Simulation summary

At the r2SCAN level, an In atom (bonded to 5 O; 2.29 Å from the defect) at an O vacancy (charge +2; the missing O was bonded to 1 In and 2 Ga; nearest metals Ga at 2.1 Å, In at 2.3 Å, Ga at 2.8 Å, In at 3.4 Å and Ga at 3.4 Å) in amorphous In-Ga oxide (In:Ga = 3:1) (remark: not checked against measurements; a learned potential made the glass; includes a lasting rearrangement of the glass; without the cell's charged background, about 0.2 eV higher per unit of positive charge; with the core hole its sign may differ) shows an In 1s binding energy shift in the initial-state approximation, relative to the In mean in the pristine film of 0.07 eV and a change in the atom's initial-state In 1s binding energy on introducing the defect of 0.33 eV.
At the DLPNO-CCSD(T)/CBS//B3LYP-D4 plus ωB97M-V/SMD solvation with no outer waters level, the reaction of [Zr(OH)4(H2O)2] with HNO2 in water to give [Zr(NO2)(OH)3(H2O)2] and H2O (ligand, in any protonation state: nitrite) (remark: not checked against measurements, and ωB97M-V/SMD's mean absolute error on binding constants is 8.1 log units) shows a log K at 25 °C of 3.4.
At the r2SCAN+rVV10 level, a free-standing (001) slab of monoclinic (P21/c) Hf0.5Zr0.5O2 with 8 cation layers (Hf and Zr alternating plane by plane, 2 surface O swapped for 2 F apiece on each side of a cell of area 27 Å²) (remark: not checked against measurements; the k-mesh can miss a band edge) shows an electron affinity E_ea of the termination with the higher vacuum energy, using the bulk conduction band edge of 5.15 eV and an electron affinity E_vac − E_C (bulk E_C, lower of the two faces' vacuum levels) of 5.06 eV.
At the r2SCAN + transition-state theory level, interstitial H in amorphous InGaZnO4 of low density (4.75 g/cm³) (168-atom sample no. 8) (remark: a learned potential made the glass; the activation energy is too high, to judge by measurements) shows a trap-limited defect diffusivity at 100 °C as log10(D in cm²/s), E_F at the CBM, trapping in charge state -1 of -25.0, a trap-limited defect diffusivity at 200 °C as log10(D in cm²/s), E_F at the CBM, trapping in charge state -1 of -20.1, a trap-limited defect diffusivity at 300 °C as log10(D in cm²/s), E_F at the CBM, trapping in charge state -1 of -16.9 and a trap-limited defect diffusivity at 400 °C as log10(D in cm²/s), E_F at the CBM, trapping in charge state -1 of -14.7.
According to rev-vdW-DF2, MoO2(CH3)Br* on Mo(111) has a maximum C-H bond length within the adsorbate of 1.12 Å and a maximum Mo-O bond length within the adsorbate of 2.04 Å.
According to DD-PBE0 on HSE06 geometries, the Al–vacancy complex (Al(Ga)–Va(Ga)) in hexagonal gallium mononitride (charge 0, spin 3/2, about Cs symmetry, nucleus: Al with 4 N at 1.87 to 1.91 Å, part of the defect, 4.7 Å from the atom with the most spin) (remark: the isotropic part lacks core polarization) has an isotropic component of the aluminum-27 hyperfine interaction of -7.14 MHz and a ²⁷Al anisotropic hyperfine constant b (A∥ = a + 2b) of 0.38 MHz.
According to r2SCAN+rVV10, AlEt3 adsorbed on α-quartz SiO2(0001) with 9.7 geminal silanols per nm² (non-dissociative adsorption, θ = 0.70 nm⁻²) has a shortest bond length between an Al atom of the adsorbate and an O atom of the surface of 1.98 Å and a largest change in aluminum-carbon bond length on adsorption of 0.039 Å.
At the transition-state theory on optB88-vdW//r2SCAN+rVV10 level, the reaction HfCp(NMe2)3 → Hf(C5H5)(NMe2)2* + NMe2* (HfCp(NMe2)3 = (cyclopentadienyl)tris(dimethylamido)hafnium) at a full inhibitor layer of 1-octanethiol (bound by OctSH → C8H17S* + ½ H2; 6.1 per nm²), less one molecule per cell, on bare (111) face of copper (lateral cell area 1.48 nm², under 10 Pa of gas) (remark: not checked against measurements; a lower path may exist; a surface atom is drawn up, over an unknown barrier; an inhibitor lifts off the surface, over an unknown barrier; from a constrained structure, not a true saddle; includes a rearrangement of the surface; the inhibitors move aside, over an unknown barrier; with estimated vibrations) shows a log k (base 10, k in s⁻¹) for the surface reaction from the adsorbed state at 250 °C of -56.2.
According to r2SCAN+rVV10, the reaction Si-O + H2S → Si-SH + H-O of one molecule with one Si-O bond in organosilica glass (SiCOH) with Si:CH3 = 3:2 (model composition Si27C18O45H54) (representative site, bond length 1.62 Å, first shell of attacked Si: 3 O + 1 C, first shell of leaving O: 2 Si at 150° to the bond, transition-state value) (remark: the glass is a bond-switching model) has a distance of the departing oxygen atom from the attacked silicon atom of 2.19 Å, a separation between the Si under attack and the incoming molecule's S of 2.30 Å, a distance between the attacking molecule's sulfur and the transferring hydrogen of 2.12 Å and a distance of the transferred hydrogen atom from the leaving oxygen atom of 0.99 Å.
At the rev-vdW-DF2//r2SCAN+rVV10 level, an inhibitor layer of hexanethiol (bound by HexSH → C6H13S* + ½ H2) on bare W(110) (1.48 nm² cell) (remark: r2SCAN+rVV10 missed its lab check on layers' densities and losses) shows a full-layer coverage, until sites run out or further molecules gain over 2.0 eV less than the first of 6.1 molecules per nm².
According to HSE06 on r2SCAN geometries, an O atom (bonded to 4 In at 2.13 to 2.24 Å) in amorphous In-Zn oxide (In:Zn = 5:1) (defect-free, quenched sample 2) (remark: such values missed their lab check; a learned potential made the glass) has an oxygen-17 quadrupolar coupling C_Q of 2.16 MHz.
According to PBEsol on rescaled r2SCAN geometries, cleavage on the (110) plane of AlAs (space group F-43m) (cut between atomic planes 2.01 Å apart, with Al and As outermost on both sides) (remark: not checked against measurements) has a relaxed cleavage energy (sum over both faces, 1×1 cell) of 1.631 J m⁻², an ideal work of separation W_sep to create two unrelaxed surfaces of 2.65 J m⁻² and an ideal cleavage strength (rigid separation, estimated at the opening where the r2SCAN stress peaks) of 16.7 GPa.
According to HSE06, interstitial Au in wurtzite AlN (space group P63mc) (remark: a lower state may be missing; spin-orbit coupling matters here, and is left out; less sure for a partly filled d or f shell; the host's gap may be too narrow; this method missed its lab check) has an E(+/-) - E_VBM of 4.26 eV and an E_CBM - E(+/-) of 1.34 eV.
According to HSE06, the B–O complex (B(C)–O(C)) in 4H-carborundum (space group P63mc) (4H polytype, charge 0, spin 1/2, on the hexagonal site of C and the quasi-cubic site of C, about Cs symmetry, nucleus: B with 4 Si at 1.89 to 1.96 Å, part of the defect, 3.16 Å from the atom with the most spin) has an e²qQ/h for ¹¹B of 0.47 MHz, an asymmetry of the EFG tensor of 0.76, a spin density integrated over the atom's Voronoi cell of 0.005 electrons and a spin-up minus spin-down p occupation in the atom's PAW sphere of 0.001 electrons.
At the HSE06 level, V_O + N near the interface of a-Al2O3 on a-In3GaZn2O8 (5.2 Å into the a-Al2O3 from interface 1) (remark: one site in one model; not checked against measurements) shows a binding energy of N relative to a free N atom (positive if bound), charge state +1 before and after binding of 4.66 eV and a binding energy of N relative to a free N atom (positive if bound), charge state 0 before and after binding of 6.33 eV.
According to ωB97X-D3(BJ), gaseous RuH2F⁺ (quintet, rearranged, cation of: fluorodihydridoruthenium) has a zero point energy (ZPE) of 0.405 eV.